First-principles data

Crystal, Case, Theory, Remark, "Log10 of the net rate per site in s⁻¹, ignoring competing reactions (250 °C)", "Log10 of the net rate per site in s⁻¹, ignoring competing reactions (400 °C)", "Log10 of the net rate per site in s⁻¹, ignoring competing reactions (550 °C)"
pristine W(110), "reaction [C2H3O2]* + WF6 → F* + [C2H3O2]WF5* at a full inhibitor layer of acetic acid (bound by AcOH → C2H3O2* + ½ H2; 7.4 per nm²), less one molecule per cell,, lateral cell area 1.48 nm², under 10 Pa of gas", transition-state theory on rev-vdW-DF2//r2SCAN+rVV10, "not checked against measurements; a higher saddle may lie on the way; an unconfirmed saddle; the adsorbed precursor is ionized, so this holds only at about one per cell; the product can fall back, so it assumes a further step that takes 1 s; with estimated vibrations", -21.4, -16.8, -14.9